Q: What does PBEsol on r2SCAN+rVV10 geometries give for a parallel-plate capacitor of wurtzite-type Al0.67Sc0.33N(0001) with both Pt(111) plates grounded (8 cation planes thick, ordered alloy with zigzag chains of the rarer cation, fcc Pt strained to fit the film, abrupt single-domain model, with 1/3 N removed and 1/3 O added for each outermost cation at its top interface, polarized toward the top interface) (remark: the same calculation in HSE06 missed its lab check)?
A: The n-type SBH (polarization away from the interface) is 1.49 eV, the φBn at the interface where P points from the film into the electrode is 1.20 eV, the depth of the valence-band maximum below the electrode Fermi level (P away from the interface) is 1.25 eV and the hole barrier height for polarization directed toward the interface is 1.53 eV.

Task: estimate the r2SCAN+rVV10//rev-vdW-DF2 result for Al(Me-amd)(CH3)2 adsorbed on Ru(10-15) (Me-amd: N,N'-dimethylacetamidinate) (remark: the same calculation in rev-vdW-DF2 missed its lab check on binding energies; some starts fell apart, so it may be short-lived).
Answer: harmonic Gibbs free energy of adsorption at 10 Pa and 200 °C -1.90 eV, harmonic Gibbs free energy of adsorption at 10 Pa and 300 °C -1.54 eV and harmonic Gibbs free energy of adsorption at 10 Pa and 400 °C -1.19 eV

Task: estimate the r2SCAN on HSE06 geometries result for H_{i}-H_{i} in monoclinic ZrO2 (charge -1, spin 1/2, about C1 symmetry, nucleus: Zr with 7 O at 2.11 to 2.29 Å and 1 H at 2.40 Å, with the most spin) (remark: this charge is never the stable one).
Answer: net unpaired spin inside the atomic Voronoi polyhedron 0.347 electrons

Q: What does LAK on r2SCAN geometries give for a Ga atom (neighbours O at 1.85, 1.86, 1.88 and 1.91 Å; nearest metal Ga at 3.00 Å; 4.52 Å from the defect) at an O vacancy (charge +1; the missing O was bonded to 2 Ga and 1 Zn; nearest metals Ga at 1.6 Å, Ga at 1.8 Å, Zn at 2.0 Å, Zn at 3.1 Å and Ga at 3.7 Å) in low-density a-InGaZnO4 (ρ = 5.24 g/cm³) (remark: a learned potential made the glass; this form is never the stable one in HSE06)?
A: The s-orbital spin population in the atom's PAW sphere is 0.003 electrons, the on-site p spin magnetisation within the PAW radius is 0.004 electrons and the d-projected spin population within the atomic PAW sphere is 0.002 electrons.

Q: What does HSE06-D3(BJ)//r2SCAN+rVV10 give for the etch step (*Si)3SiH + HF(g) + NH3(g) → (*Si)3SiF + H2(g) + NH3(g) (HF replacing H, with NH3 as the proton's relay) on Si(111) whose top-layer Si atoms each carry one H (1.15 nm² surface cell) (remark: r2SCAN+rVV10 missed its lab check on barriers)?
A: The intrinsic activation energy (relative to the adsorbed reactant) is 0.78 eV, the ΔETS (relative to the separated reactants) is -0.04 eV and the reverse barrier height referenced to the adsorbed products is 1.05 eV.

Task: estimate the HSE06 result for a C dangling bond (backed by three Si) near the interface of Al2O3 on 4H-SiC(0001) (1.0 Å into the 4H-SiC from interface 2, the C face, (000-1), of 4H-SiC against Al2O3) (remark: one site in one model; one charge is only metastable; this method failed its lab check).
Answer: optical transition level for charge +1 → 0 above EV of 4H-SiC 0.30 eV, relaxation energy after the vertical transition from charge +1 to 0 0.50 eV and mass-weighted distortion ΔQ (+1/0) 1.2 amu^½ Å

Task: estimate the rev-vdW-DF2 result for splitting of chemisorbed W(CO) into a tungsten adatom and adsorbed CO on W(110) (remark: this method missed its lab check).
Answer: activation energy from the adsorbed reactant 0.12 eV

Task: estimate the r²SCAN result for F on O's site in amorphous Ga-Zn oxide (Ga:Zn = 1:5) (at an O site originally bonded to Zn at 1.82 Å, Zn at 2.05 Å, Zn at 2.12 Å, Zn at 2.18 Å) (remark: a learned potential made the glass; not checked against measurements; one site in one model).
Answer: ΔE for filling V_O with ½F2 (q = 0 → +1, EF = E_CBM, negative if favorable) -4.21 eV and ΔE for filling V_O with ½F2 (q = +2 → +1, EF = E_CBM, negative if favorable) -4.15 eV

Task: estimate the PBEsol on rescaled r2SCAN geometries result for an added hydrogen atom in amorphous Ta2N (averaged over cells, excluding ZPE) (remark: not checked against measurements; a learned potential made the glass).
Answer: lowest site solution energy per atom referenced to gaseous H2 -0.70 eV

Q: What does HSE06 at r2SCAN's lattice give for F_{C}-Si_{C} in 4H-SiC in P63mc (4H polytype, charge +3, C1 symmetry, atom: the defect's F, with 2 Si as neighbours) (remark: the structure may be metastable in r2SCAN)?
A: The Einstein frequency along the stiffest axis (all other atoms fixed) is 361 1/cm.

Task: estimate the rev-vdW-DF2 on r2SCAN+rVV10 geometries result for isolated K atom on a suspended pristine 1T-PtSe2 monolayer (remark: not checked against measurements; may not be converged).
Answer: through-plane migration barrier across the sheet from the landing site 4.42 eV

Q: What does a collision-limit estimate on ωB97M(2)//PBE0-D3(BJ) give for the gas-phase reaction BCl2(StBu) → BCl2 + StBu (remark: not checked against measurements)?
A: The log₁₀ of the upper-bound high-pressure-limit rate coefficient in s⁻¹ at 200 °C is -28.1, the log₁₀ of the upper-bound high-pressure-limit rate coefficient in s⁻¹ at 300 °C is -19.8 and the log₁₀ of the upper-bound high-pressure-limit rate coefficient in s⁻¹ at 400 °C is -13.9.

Q: What does optB88-vdW//rev-vdW-DF2 give for MoO(NH2)Cl2* → MoO(NH2)Cl* + Cl* on the Mo/N-terminated β-Mo2N(001) surface (remark: this method puts whole depositions too far uphill)?
A: The reaction energy at infinite separation of the adsorbed species is 0.29 eV.

Q: What does r2SCAN+rVV10 give for an O atom (bonded to C, and to Cu of the surface) of intact adsorbed benzaldehyde on adsorbate-free Cu (111) facet (θ = 1.14 nm⁻²)?
A: The d(O–C) is 1.27 Å, the O–Cu(surf) bond length is 2.03 Å and the perpendicular height above the outermost heavy atom of the adsorbate-free substrate is 2.1 Å.

Q: What does a mean-field microkinetic model on RPBE//rev-vdW-DF2 (worse than guessing on published processes) give for thermal ALD of Mo on Mo(321) from Mo((CH3)3CN)2(N(CH3)2)2, then Al(CH3)3 (doses: 10 Pa for 2 s then 100 Pa for 10 s, with 5 s purges) (remark: this model missed its lab check; every site acts as a step edge in the model; the model has no sink for the precursor's carbon, so any that stays limits growth; saturation is unsure, as dense layers rebuild the surface; the cycles deposit an excess of the co-reactant's metal, with solid C favoured; the co-reactant alone keeps depositing its own metal)?
A: The net Mo GPC at 400 °C is 0.00 atoms/nm².

Q: What does transition-state theory on PBE0-D3(BJ) give for the gas-phase reaction Hf(NiPr2)(OMe)3 → Hf(NHiPr)(OMe)3 + propene (remark: not checked against measurements)?
A: The log10(k∞/s⁻¹) at 200 °C is -17.5, the log10(k∞/s⁻¹) at 300 °C is -12.1 and the log10(k∞/s⁻¹) at 400 °C is -8.3.

Q: What does B3LYP-D4/C-PCM give for the first transition state of In-Sb bond breaking in the aqueous etching of InSb by H3PO4 (modeled with the In(OH)2(H2O)-SbH2 cluster) (3 further explicit waters, etchant at 1 mol/L, a path on which the metal first binds the new group; at this point: In-O forms)?
A: The distance between the central In and the leaving Sb is 2.789 Å, the abs(ν_imag) is 83 1/cm, the bond-forming In–O distance is 2.798 Å and the angle of the bond being formed to the leaving-group bond is 170 deg.

Q: What does rev-vdW-DF2 give for NH3* + F* → NH2* + HF* over Ir(111) at an F precoverage of 13.6 per nm² (surface cell area 1.03 nm²) (remark: this method missed its lab check on clean surfaces' barriers; only an estimate, as no saddle converged)?
A: The activation energy relative to the separately adsorbed reactants is 1.23 eV and the difference in gas-referenced transition-state energy between the covered and clean surfaces (covered − clean) is -1.30 eV.

Q: What does r2SCAN + a Boltzmann size-effect model give for cubic Cu2LiSi in Fm-3m (Fuchs–Sondheimer p = 0, no grain-boundary scattering, averaged over orientations) (remark: not checked against measurements; its bulk resistivity comes from a calculation that missed its lab check)?
A: The square-wire resistivity at 295 K and 5 nm linewidth is 23.1 μΩ-cm, the square-wire resistivity at 295 K and 10 nm linewidth is 14.2 μΩ-cm, the square-wire resistivity at 295 K and 20 nm linewidth is 9.70 μΩ-cm and the square-wire resistivity at 295 K and 50 nm linewidth is 6.97 μΩ-cm.

Task: estimate the RPBE//rev-vdW-DF2 result for SiF3I* → SiF3* + I* on the Si-terminated NbSi2(10-12) surface (remark: not checked against measurements).
Answer: reaction energy at infinite separation of the adsorbed species -1.09 eV

Q: What does r²SCAN give for polar orthorhombic (Pca21) ZrO2 with Lu on 6.25% of the cation sites and compensating vacancies on 1.56% of the O sites ((111) film at -2% biaxial strain, one quasi-random Zr30Lu2O63 cell, single domain, axis 1 the long one and 3 along the polarization as counted from fluorite) (remark: not checked against measurements)?
A: The second-order elastic constant C11 is 387 GPa, the second-order elastic constant C22 is 390 GPa, the second-order elastic constant C33 is 387 GPa, the second-order elastic constant C23 is 136 GPa, the second-order elastic constant C13 is 130 GPa and the second-order elastic constant C12 is 166 GPa.

Q: What does HISS give for a V_Si defect near SiO2-covered Si(001) (model 3) (4-fold Si-coordinated site in Si, 8.8 Å away from interface 2, EF = EV(Si), μ from elemental Si) (remark: one site in one model; the defect moves or rebonds away from this site; not checked against measurements)?
A: The E_form(q = -1) is 5.38 eV.

Task: estimate the RPBE//PBE0-D3(BJ) result for the gas-phase reaction Ru2Cl4(CO)6 → Ru2Cl4(CO)5 + CO (remark: the same calculation in ωB97M-V missed its lab check).
Answer: reaction enthalpy at 298 K 42.2 kJ/mol

Q: What does HISS + transition-state theory with a kT/h prefactor give for O vacancy near the amorphous Al2O3/amorphous InGa3Zn2O8 interface (6.7 Å into the amorphous InGa3Zn2O8 from interface 2, total charge +2, reaction: H in the O vacancy + H on a nearby anion → the vacancy + H2) (remark: one path at one site in one model; the reactants have a lower arrangement; not checked against measurements)?
A: The decadic logarithm of the forward rate constant in 1/s, corrected for zero-point energy, at 125 °C is -2.7 and the decadic logarithm of the forward rate constant in 1/s, corrected for zero-point energy, at 400 °C is 3.9.